Computed values

According to LDA, I substituting for S (next to 3 Ge) in SnGe6S3Te4 (Cm) (1 in 6) has a substitution energy of 0.60 eV.
At the HSE06 level, a 2D slab of HfSSe shows a calculated band gap of 1.64 eV.
According to PBEsol+DMFT, a 2D slab of tetragonal FeRhSe2 (P-4m2, No. 115) (2-layer slab) has a largest paramagnetic-state d-shell local moment at long times of 0.446 μ_B, a max. d-shell μ_inst of 1.959 μ_B and a mass enhancement factor of 1.402.
At the HISS level, the (10-10) rhombohedral MgCN2 surface (R-3m, No. 166) (film thickness 5.6 Å) (remark: doubtful: the cells may differ in a second way, such as a distortion that only some of them made, so their differences needn't come from the stated change) shows an ionization potential (IP) of 6.37 eV.
According to LDA, the (100) orthorhombic ordered Zr0.5Ti0.5Si surface (Pmn2_1, No. 31) (film thickness 3.7 Å) has a N(E) within ~0.2 eV of EF of 0.760 states/eV per atom.
According to BLYP, monoclinic ordered Sn0.375Ge0.375Si0.25 (Pm, No. 6) has a N(E) within ~0.4 eV of EF of 0.069 states/eV per atom.
At the r2SCAN level, rock-salt AlP (Fm-3m) (remark: doubtful) shows a N(E) within ~0.4 eV of EF of 0.302 states/eV per atom.
At the r2SCAN+D3(BJ) level, a neutral Ga vacancy in MgGaAlO4 (C2/m) (42-atom cell, from the pure elements) (remark: doubtful: it includes the strain energy of another functional's geometry) shows an E_f of 9.12 eV.
At the r2SCAN level, I(Te) in monoclinic Cu2HgGeSe2Te2 (C2, No. 5) (site fraction 1/8) shows a lattice parameter a of 12.99 Å, a b-axis length of 6.020 Å, a cell parameter along the c axis of 5.994 Å, an average bond length at the dopant site (4 nearest neighbors) of 2.865 Å and a volumetric strain based on volume per atom of 1.478 %.
At the HSE06 level, Sb(S) (site 2 of 2) in monoclinic ordered SnS1.5Se0.5 (C2, No. 5) (site fraction 1/18) shows a calculated largest energy gap near the Fermi level of 1.615 eV, a calculated highest occupied to lowest unoccupied eigenvalue gap of 1.615 eV, a net spin magnetic moment per cell of 1 μ_B and a max. atomic spin moment ms of 0.551 μ_B.
At the r2SCAN+rVV10 level, the (110) cubic Cs2KCrBr6 surface (Fm-3m, No. 225) (film thickness 11.8 Å) shows a max. atomic spin moment ms of 2.949 μ_B.
At the optPBE-vdW level, the (11-20) rhombohedral Ba2PtNi surface (R3m, No. 160) (film thickness 6.5 Å) shows a calculated band gap of 0.00 eV.
According to HISS+SOC, the (010) surface of Au2ZnAl2 (Pmmn) (4.3 Å film) has a N(E) within ~0.2 eV of EF of 0.300 states/eV per atom.
According to HSE06, monoclinic NaLiZnSe2 (C2/m, No. 12) has a minimum distance between any two atoms of 2.480 Å.
According to v2-sregTM, ZrPd2Ag (P4/mmm) has a calculated band gap of 0.00 eV.
According to HSE06, neutral F(i) in monoclinic ZnIn5Te8 (C2, No. 5) (28-atom simulation cell) has a N(E) within ~0.4 eV of EF of 0.247 states/eV per atom.